YCuZnAl [#160] by DFT-PBEsol → room-temperature resistivity 27 μΩ-cm
Zr2SiSb3 [P-4m2] by DFT-PBEsol → room-temperature resistivity 26 μΩ-cm